Computed values

RPA@PBEsol//r2SCAN+rVV10 predicts that EtOH adsorbed on α-cristobalite SiO2(101) with 4.9 Si-CH3 per nm² (intact molecule, surface coverage 0.61 nm^-2) (remark: not checked against measurements) has an adsorbate binding energy Eb (more negative = stronger binding) of -0.29 eV.
rev-vdW-DF2//r2SCAN+rVV10 predicts that MeSH adsorbed on hydroxylated monoclinic HfO2(-111), with 2.3 terminal OH and 2.3 bridging OH per nm² (intact molecule, surface coverage 0.76 nm^-2) (remark: not checked against measurements) has an adsorbate binding energy Eb (more negative = stronger binding) of -0.92 eV.
RPBE-D3//r2SCAN+rVV10 gives MeSH adsorbed on bare α-Al2O3(0001) (intact molecule, surface coverage 0.73 nm^-2) (remark: not checked against measurements) an adsorbate binding energy Eb (more negative = stronger binding) of -1.23 eV.
ωB97M-V//r2SCAN+rVV10 gives iPrOH adsorbed on Si(100)-(2×1), with one NH2 and one H on each dimer, and every NH2 on the same side of the row (coverage 0.85 per nm², intact) (remark: not checked against measurements) an adsorbate binding energy Eb (more negative = stronger binding) of -0.65 eV.